{"formula": "Cs2O3Zr", "sg": "Cmcm, #63", "xc": "r2SCAN meta-GGA", "net magnetic moment μ [Bohr magnetons per atom]": 0.00}
{"formula": "F7TlY2", "sg": "Pmmn, #59", "xc": "HSE06 hybrid DFT", "calculated electronic band gap [eV]": 6.60}
{"formula": "perovskite CaCsF3", "xc": "r2SCAN meta-GGA", "ΔHf [eV per atom]": -3.74}
{"formula": "CaCuSb", "sg": "P6_3/mmc, #194", "xc": "DFT (PBE)", "ΔHf [eV per atom]": -0.68}
{"formula": "CuScSe2", "sg": "C2/m, #12", "xc": "r2SCAN meta-GGA", "atomic volume [Å³ per atom]": 20.8}
{"formula": "LaPt3S4", "sg": "Pm-3n, #223", "xc": "r2SCAN+rVV10", "density [g/cm³]": 9.39, "decomposition energy (negative if stable) [meV/atom]": 36, "crystal binding energy relative to isolated atoms [eV per atom]": 5.44, "electronic DOS g(EF) [per eV per atom]": 0.46}
{"formula": "BCl4K", "sg": "P2_1, #4", "xc": "r2SCAN+rVV10", "density [g/cm³]": 2.12, "decomposition energy (negative if stable) [meV/atom]": -49, "crystal binding energy relative to isolated atoms [eV per atom]": 3.67}
{"formula": "GaSe (dopant: Zn, doping density: 10^18.5/cm³, growth: 900 °C at anion share 0.7)", "xc": "r2SCAN", "log₁₀(p/cm⁻³)": 17.67, "EA − EV [eV]": 0.149, "log₁₀ solid solubility (cm⁻³)": 18.84, "dopant supersaturation [eV]": -0.133}